formula & space group & case & functional & remark & result \\
\hline
HfIr$_{6}$Si$_{4}$ & P$\bar{6}$m2, no. 187 & v$_{\mathrm{Si}}^{0}$ center (6-fold site), 33-atom supercell, elemental reference states & HSE & doubtful: it includes the strain energy of another functional's geometry & formation energy 3.50 eV \\
HfZr2N3 & P21/m & - & HISS & - & theoretical band gap 0.00 eV \\
MgSc$_{3}$Ir$_{2}$ & - & (110) slab, film thickness ~9 Å, plane indexed on the ordered lattice, Pt replacing the outermost Ir atoms & GGA-PBEsol & doubtful & DOS near E$_{F}$ (about ±0.2 eV) 0.707 states/eV per atom \\
trirutile NiTa$_{2}$O$_{6}$ (001) & - & 4.5 Å thick layer & HSE & - & ionization potential 8.64 eV \\
Sn$_{2}$HfSiO$_{6}$ & R3, no. 146 & two-dimensional crystal, number of layers: 3 & HSE & - & theoretical band gap 2.95 eV \\
Ta$_{15}$W & Pm$\bar{3}$m, no. 221 & vanadium dopant on a tantalum site (site 1 of 4), substitution level 1/30 & r²SCAN+SOC & - & DOS near E$_{F}$ (about ±0.4 eV) 1.249 states/eV per atom \\
Ti$_{4}$O$_{5}$ & I4/m, no. 87 & S$_{\mathrm{O}}$ center (5-fold site), substitution level 1/20 & GGA-PBEsol & - & DOS near E$_{F}$ (about ±0.4 eV) 0.476 states/eV per atom \\
perovskite YGaO$_{3}$ & - & - & LAK & doubtful: it includes the strain energy of another functional's geometry & ΔH$_{f}$ -3.06 eV per atom \\